{"compound": "hexagonal BaGe₃ (barium germanide)", "space_group": "P6₃/mmc, No. 194", "method": "r2SCAN+rVV10", "magnetic moment per atom [μB per atom]": 0.00}
{"compound": "hexagonal Ba₂Ca₃Sb₃ (barium calcium antimonide)", "space_group": "P6₃/mcm, No. 193", "method": "r2SCAN+rVV10", "magnetic moment per atom [μB per atom]": 0.00}
{"compound": "trigonal intermetallic MgNi₂₁Pt₄₂Ag₈", "space_group": "P3m1, No. 156", "method": "DFT (r2SCAN)", "magnetic moment per atom [μB per atom]": 0.09}
{"compound": "delafossite AgRhO₂", "space_group": "R3̄m, No. 166", "method": "hybrid DFT (HSE06)", "magnetic moment per atom [μB per atom]": 0.00}
{"compound": "tetragonal Gd₄Bi₂O₉ (gadolinium bismuth oxide)", "space_group": "I4/m, No. 87", "method": "DFT (r2SCAN)", "remark": "the magnetic order is undecided", "magnetic moment per atom [μB per atom]": 0.00}
{"compound": "triclinic Cs₂TlBiS₃ (cesium thallium bismuth sulfide)", "space_group": "P1̄, No. 2", "method": "r2SCAN+rVV10", "magnetic moment per atom [μB per atom]": 0.00}
{"compound": "BaLa2O4", "space_group": "P21/m", "method": "DFT (r2SCAN)", "magnetic moment per atom [μB per atom]": 0.00}
{"compound": "monoclinic PdS₂ (palladium sulfide)", "space_group": "C2/c, No. 15", "method": "r2SCAN+rVV10", "magnetic moment per atom [μB per atom]": 0.00}